r2SCAN+U shifted to the HSE06 gap predicts that Co15O28 (P-1) has an index of refraction at 589 nm along a principal axis tilted 52° from a of 2.58, an index of refraction at 589 nm along a principal axis tilted 40° from a of 3.65 and a principal refractive index at 589 nm (axis inclined 36° to c) of 3.87.